First-principles data

TaAl (Cmmm) | PBEsol | electrical resistivity at 300 K 9.4 uOhm cm; vs experimental value: TaAl (phase not stated): resistivity = 27 μΩ cm
MnP-type NiSi (Pnma), +3% biaxial strain in the (001) plane | r2SCAN | electrical resistivity at 300 K 10.0 uOhm cm; vs experimental value: NiSi (Pnma): resistivity = 20.3 μΩ cm (bulk material, depends strongly on preparation)
YZr$_{2}$N$_{3}$ (I4/mmm) | r2SCAN | electrical resistivity at 300 K 23.0 uOhm cm
Zr2GaN (P63/mmc) | r2SCAN | electrical resistivity at 300 K 29.4 uOhm cm
Ti$_{4}$C$_{2}$SbP (P-6m2) | r2SCAN | electrical resistivity at 300 K 56.4 uOhm cm
anti-NiAs-type NbN | r2SCAN | electrical resistivity at 300 K 18.0 uOhm cm; vs experimental value: NbN (cubic, Fm-3m): resistivity = 58 μΩ cm
CaNi4GeP2 (P4/mmm) | r2SCAN | electrical resistivity at 300 K 21.1 uOhm cm
A15 Ti$_{3}$Pd | r2SCAN | electrical resistivity at 300 K 82.3 uOhm cm
Zr6PtAg (Pm-3) | r2SCAN | electrical resistivity at 300 K 84.0 uOhm cm
Hf$_{2}$CSe (R3m) | PBEsol | electrical resistivity at 300 K 24.2 uOhm cm
ZrNbSi$_{2}$As$_{2}$ (P4mm), lattice fixed to that of TiNbSi$_{2}$As$_{2}$ | PBEsol | electrical resistivity at 300 K 18.2 uOhm cm
Hf4AsC2S (P-6m2) | PBEsol | electrical resistivity at 300 K 24.2 uOhm cm
Ti$_{2}$TaAl$_{3}$ (Cmmm) | PBEsol | electrical resistivity at 300 K 20.6 uOhm cm
MgAgInAl (Cm), lattice fixed to that of MgAgInGa | r2SCAN | electrical resistivity at 300 K 8.6 uOhm cm
V$_{3}$Ru (Cmcm) | r2SCAN | electrical resistivity at 300 K 10.6 uOhm cm
HfNb$_{2}$AlC$_{4}$ (Pmmm) | r2SCAN | electrical resistivity at 300 K 30.8 uOhm cm
BaCu$_{3}$ (R-3m), lattice fixed to that of BaPt$_{3}$ | PBEsol | electrical resistivity at 300 K 22.9 uOhm cm
Ir$_{3}$Mg (Cmmm), lattice fixed to that of Ir$_{3}$Zn | PBEsol | electrical resistivity at 300 K 12.3 uOhm cm
TaNb$_{3}$Mo$_{2}$C$_{3}$ (P3m1) | PBEsol | electrical resistivity at 300 K 22.6 uOhm cm
VMoC2 (R3m), on the lattice of TiMoC2 | r2SCAN | electrical resistivity at 300 K 32.4 uOhm cm
TiPtPd2 (P4/mmm) | PBEsol | electrical resistivity at 300 K 10.3 uOhm cm
Rh2PdAl3 (P4/mmm) | PBEsol | electrical resistivity at 300 K 9.9 uOhm cm
Y$_{2}$PtSi (Amm2) | PBEsol | electrical resistivity at 300 K 55.0 uOhm cm
Hf2Ag (I4/mmm) | r2SCAN | electrical resistivity at 300 K 18.2 uOhm cm
Co$_{2}$Zn$_{2}$Si (P-3m1) | r2SCAN | electrical resistivity at 300 K 16.6 uOhm cm
BaZnAuGa$_{2}$ (Imm2) | r2SCAN | electrical resistivity at 300 K 31.5 uOhm cm
Zr2Al (I4/mcm) | r2SCAN | electrical resistivity at 300 K 43.2 uOhm cm; vs experimental value: Zr2Al (phase not stated): resistivity = 80 μΩ cm (293 K)
Mg3TaPd4 (P4/mmm) | PBEsol | electrical resistivity at 300 K 13.2 uOhm cm
SrYSi (P4/nmm) | PBEsol | electrical resistivity at 300 K 107.0 uOhm cm
LaNi$_{2}$Al$_{3}$ (P6/mmm) | r2SCAN | electrical resistivity at 300 K 25.9 uOhm cm
ZnYScAl (F-43m) | r2SCAN | electrical resistivity at 300 K 28.5 uOhm cm
BaMgPt$_{2}$Zn (I-4m2) | PBEsol | electrical resistivity at 300 K 18.4 uOhm cm